Computed values

According to r2SCAN+U shifted to the HSE06 gap, SrMgNi(PO4)2 (P-1) has an energy at which direct absorption first reaches 1 per micrometre of 5.63 eV, a calculated excess of the optical onset over the energy gap of 0.23 eV, an energy at which direct absorption first reaches 10 per micrometre of 6.54 eV, an absorption coefficient at 589 nm from direct transitions of 0.00 per μm and an ideal solar cell efficiency η (thickness L = 0.5 μm, direct absorption) of 0.0 %.
At the r2SCAN shifted to the HSE06 gap level, Li2CoGeS4 (Pc) shows an energy at which direct absorption first reaches 1 per micrometre of 3.20 eV, a calculated excess of the optical onset over the energy gap of 0.13 eV, an energy at which direct absorption first reaches 10 per micrometre of 3.52 eV, an absorption coefficient at 589 nm from direct transitions of 0.00 per μm and an ideal solar cell efficiency η (thickness L = 0.5 μm, direct absorption) of 2.5 %.
According to r2SCAN shifted to the HSE06 gap, LiScSi₂O₆ clinopyroxene (P2₁/c) has an energy at which direct absorption first reaches 1 per micrometre of 7.21 eV, a calculated excess of the optical onset over the energy gap of 0.15 eV, an energy at which direct absorption first reaches 10 per micrometre of 7.40 eV, an absorption coefficient at 589 nm from direct transitions of 0.00 per μm and an ideal solar cell efficiency η (thickness L = 0.5 μm, direct absorption) of 0.0 %.
According to r2SCAN shifted to the HSE06 gap, Ca₂HfZrO₆ (P2₁/c) has an energy at which direct absorption first reaches 1 per micrometre of 5.99 eV, a calculated excess of the optical onset over the energy gap of 0.13 eV, an energy at which direct absorption first reaches 10 per micrometre of 6.23 eV, an absorption coefficient at 589 nm from direct transitions of 0.00 per μm and an ideal solar cell efficiency η (thickness L = 0.5 μm, direct absorption) of 0.0 %.
According to r2SCAN shifted to the HSE06 gap, NaBi₃O₂(PO₄)₂ (P1) has an energy at which direct absorption first reaches 1 per micrometre of 4.73 eV, a calculated excess of the optical onset over the energy gap of 0.10 eV, an energy at which direct absorption first reaches 10 per micrometre of 5.39 eV, an absorption coefficient at 589 nm from direct transitions of 0.00 per μm and an ideal solar cell efficiency η (thickness L = 0.5 μm, direct absorption) of 0.0 %.
At the r2SCAN shifted to the HSE06 gap level, Ba₆Nb₂O₁₁ (P1) shows an energy at which direct absorption first reaches 1 per micrometre of 5.09 eV, a calculated excess of the optical onset over the energy gap of 0.19 eV, an energy at which direct absorption first reaches 10 per micrometre of 5.33 eV, an absorption coefficient at 589 nm from direct transitions of 0.00 per μm and an ideal solar cell efficiency η (thickness L = 0.5 μm, direct absorption) of 0.0 %.
At the r2SCAN+U shifted to the HSE06 gap level, cobalt(II) arsenate (I4̄) shows an energy at which direct absorption first reaches 1 per micrometre of 4.17 eV, a calculated excess of the optical onset over the energy gap of 0.70 eV, an energy at which direct absorption first reaches 10 per micrometre of 5.02 eV, an absorption coefficient at 589 nm from direct transitions of 0.00 per μm and an ideal solar cell efficiency η (thickness L = 0.5 μm, direct absorption) of 0.1 %.
At the r2SCAN+U shifted to the HSE06 gap level, Ac₃Ga₂CrO₉ (P3̄m1) shows an energy at which direct absorption first reaches 1 per micrometre of 5.84 eV, a calculated excess of the optical onset over the energy gap of 1.23 eV, an energy at which direct absorption first reaches 10 per micrometre of 6.30 eV, an absorption coefficient at 589 nm from direct transitions of 0.00 per μm and an ideal solar cell efficiency η (thickness L = 0.5 μm, direct absorption) of 0.0 %.